First-principles data

* Cs₂PtAs₂ (cesium platinum arsenide) [Cmcm]: r²SCAN volume 35 Å³/atom
* intermetallic MnFe₄Pt₃ [Pm]: r²SCAN volume 14 Å³/atom
* intermetallic RhCo₂Pt₂Al₅ [P4/mmm]: HSE density of states within about 0.2 eV of the Fermi level 0.211 states/eV per atom, spin polarisation near the Fermi level 0.84 %, largest spin moment on one atom 1.438 μB
* intermetallic MgTaRh₂ [P4/mmm]: GGA-PBEsol density of states within about 0.2 eV of the Fermi level 0.803 states/eV per atom, mean Fermi velocity 3.484 10⁵ m/s, shear modulus (Hill average) 39.83 GPa, Young's modulus (Hill average) 108.5 GPa, elastic constant C11 158.2 GPa, elastic constant C12 104.5 GPa
* PbLa2O4 [Fd-3m]: MACE-MPA-0 (machine-learned potential) longitudinal speed of sound in a polycrystal 3.806 km/s, transverse speed of sound in a polycrystal 1.651 km/s, elastic Debye temperature 204.8 K
* Mg₂SnTe₄ (magnesium tin telluride) [I4̄2m]: WC (remark: doubtful) mean electron effective mass 0.21 m_e
* intermetallic PdRu₈ [I4/mmm]: LDA density of states within about 0.2 eV of the Fermi level 1.072 states/eV per atom
* MgCdGe [F-43m]: GGA-PBEsol longitudinal speed of sound in a polycrystal 3.967 km/s, transverse speed of sound in a polycrystal 2.044 km/s, elastic Debye temperature 244.2 K
* intermetallic RuPtPdCu [F4̄3m], on the lattice of FePtPdCu: r2SCAN+rVV10 net magnetic moment 0.7 μB/atom
* intermetallic Cu₃Bi [I4/mmm]: PET-OMAD-S (machine-learned potential) energy relative to the P63/mmc structure 100.6 meV/atom
* C8H9N3O2Se2 [P-1]: LDA (remark: without LO-TO splitting) highest zone-center phonon frequency 3142 cm-1
* C₁₄N₂H₆SeO [P1]: PBEsol+D3(BJ) (remark: doubtful) mean electron effective mass 0.51 m_e